First-principles data

Compound; Space group; Theory; Result
Sr2VO4F; P-1; r2SCAN+rVV10; net spin moment 0.00 μB per atom
Cu₂Sc₂O₅; P2₁/m, No. 11; r2SCAN+U; B0 140 GPa
BaCa₂O₃; P2₁/m, No. 11; DFT (r2SCAN); net spin moment 0.00 μB per atom
LaTcO2N; Pna21; hybrid DFT (HSE06); E_f -1.98 eV/atom